- cesium rubidium platinum chloride Cs₃RbPt₂Cl₁₂ (P4̄m2), +6.75% shear strain between [001] and [100]: DFT-r2SCAN (remark: doubtful) hole mass (harmonic mean over directions) 3.386 m_e